{"compound": "Ge2TeSe", "space_group": "R-3m", "system": "(10-11) surface, ending in half a plane of Se over Ge, from the bulk band edges", "method": "r2SCAN", "VBM depth below vacuum [eV]": 4.38}